| compound | symmetry | theory | remark | mixing enthalpy with respect to Immm Na<sub>3</sub>Ag<sub>2</sub>F<sub>5</sub> and Immm Li<sub>3</sub>Ag<sub>2</sub>F<sub>5</sub> [meV atom⁻¹] |
|---|---|---|---|---|
| NaLi<sub>2</sub>Ag<sub>2</sub>F<sub>5</sub> (sodium lithium silver fluoride) | Imm2 | PBE | doubtful: the cell and its end members may not have kept one structure | 23.89 |
| Na<sub>2</sub>LiAg<sub>2</sub>F<sub>5</sub> (sodium lithium silver fluoride) | Imm2 | PBE | doubtful: the cell and its end members may not have kept one structure | 9.320 |